[r²SCAN-D4//ωB97X-D3(BJ)] the gas-phase dissociative ionization e⁻ + HfF2(OH)2 → HfF2(OH)⁺ + OH + 2 e⁻ (remark: not checked against measurements): thermochemical threshold energy at 0 K = 13.07 eV
[B2GP-PLYP-D3(BJ)//ωB97X-D3(BJ)] dissociative ionization of gaseous PdCl by electron impact to form Pd⁺ + Cl + 2 e⁻ (remark: not checked against measurements; includes a large, rough spin-orbit shift): thermochemical threshold energy at 0 K = 11.08 eV
[r²SCAN-D4//ωB97X-D3(BJ)] gas-phase dissociative ionization e⁻ + Hf(NEtMe) → Hf⁺ + NEtMe + 2 e⁻ (remark: not checked against measurements; an atom's spin-orbit lowering may be too small): thermochemical threshold energy at 0 K = 10.36 eV
[r²SCAN-D4//ωB97X-D3(BJ)] gas-phase dissociative electron attachment e⁻ + EtCHO → CH2CH2CHO⁻ + H, parent molecule: propanal (remark: not checked against measurements): thermochemical threshold energy at 0 K = 3.43 eV
[ωB97M-V//ωB97X-D3(BJ)] gas-phase dissociative ionization e⁻ + La(iPrCp)2 → La(iPrCp) + iPrCp⁺ (rearranged) + 2 e⁻ (remark: not checked against measurements; a ground state's spin is unsure; spin-contaminated): thermochemical threshold energy at 0 K = 11.33 eV
[r²SCAN-D4//ωB97X-D3(BJ)] gas-phase dissociative ionization e⁻ + SiH2(NCMe) → SiH2 + MeCN⁺ + 2 e⁻, NCMe: acetonitrile (remark: not checked against measurements): thermochemical threshold energy at 0 K = 12.83 eV
[PBE0-D3(BJ)//ωB97X-D3(BJ)] the gas-phase ion-pair formation e⁻ + InH3(NMe3) → InH3⁻ + NMe3⁺ + e⁻ (remark: not checked against measurements): thermochemical threshold energy at 0 K = 7.86 eV
[B2GP-PLYP-D3(BJ)//ωB97X-D3(BJ)] gas-phase dissociative ionization e⁻ + ZnMe(SiCl3) → Zn(SiCl3)⁺ + CH3 + 2 e⁻ (remark: not checked against measurements): thermochemical threshold energy at 0 K = 10.19 eV
[CCSD(T)//ωB97X-D3(BJ)] the gas-phase dissociative ionization e⁻ + Al(CF3)Cl → AlCl + CF3⁺ + 2 e⁻ (remark: not checked against measurements): thermochemical threshold energy at 0 K = 10.29 eV
[CCSD(T)//ωB97X-D3(BJ)] ScCl₃⁻ formation from gaseous ScCl₃(AsH₃) by electron-induced dipolar dissociation with loss of AsH₃⁺ (remark: not checked against measurements): thermochemical threshold energy at 0 K = 8.78 eV
[CCSD(T)//ωB97X-D3(BJ)] the gas-phase dissociative electron attachment e⁻ + Ag(allyl) → Ag + allyl⁻ (remark: not checked against measurements): thermochemical threshold energy at 0 K = 0.85 eV
[PBE0-D3(BJ)//ωB97X-D3(BJ)] gas-phase dissociative ionization e⁻ + Ru(allyl)I(CO)2 → RuI(CO)2 + allyl⁺ + 2 e⁻ (remark: not checked against measurements): thermochemical threshold energy at 0 K = 10.56 eV